DFT results

[AMSET without the carriers' screening of phonons (r²SCAN's bands fitted to HSE06's, with spin-orbit coupling)] Cd₃S₂Se (Fdd2, orthorhombic): mobility of electrons at 600 K by AMSET = 102 cm²/(V s), peak power factor with electrons at 600 K by AMSET = 3.6 μW/(cm K²), Seebeck coefficient with 10¹⁹ electrons per cm³ at 600 K by AMSET = -165 μV/K, peak figure of merit with electrons at 600 K for an assumed lattice = 0.18, mobility of electrons at 600 K by AMSET along the second-best axis = 99 cm²/(V s), rate at which polar phonons scatter electrons in the pure crystal at 600 K = 97.9 per ps